DFT results

At the DFT (r2SCAN) level, S migration by the interstitial mechanism in NbAl3 (I4/mmm) (at the highest saddle for diffusion in three dimensions, S next to 4 Al and 2 Nb, host Al displaced off the lattice sites) shows a Bader charge of S of -2.02 e and a Bader volume of S of 19.6 Å³.
According to r2SCAN on r2SCAN+rVV10 geometries, an S atom (in F3S; bonded to 3 F, and to N of the surface) of reacted SF6 (split into F3S (on N), F (on N) and 2 × F (on Ga)) on GaN(10-10) (clean surface) (adsorbate coverage of 1.01 per nm²) (remark: other products may be lower) has a Bader charge of S (ground state) of 2.27 e.